{"compound": "amorphous Ga2O3", "system": "Ga atom (neighbours O at 1.86, 1.89, 1.89, 1.94 and 2.03 Å; nearest metal Ga at 2.66 Å; 3.52 Å from the defect) at an O vacancy (charge +1; the missing O was bonded to 2 Ga; nearest metals Ga at 1.7 Å, Ga at 1.9 Å, Ga at 3.0 Å, Ga at 3.5 Å and Ga at 3.6 Å)", "method": "HSE06 on r²SCAN geometries", "remark": "not checked against measurements; a learned potential made the glass; this method's Ga and In couplings were 30 to 70% too small in two measured radicals; the isotropic part lacks core polarization; this form is never the stable one in HSE06", "isotropic ⁶⁹Ga hyperfine interaction A_iso [MHz]": -10.1, "⁶⁹Ga principal HFCC (smallest in magnitude) [MHz]": -9.9, "⁶⁹Ga hyperfine tensor eigenvalue of second-largest magnitude [MHz]": -10.1, "largest-magnitude principal value of the ⁶⁹Ga hyperfine tensor [MHz]": -10.3}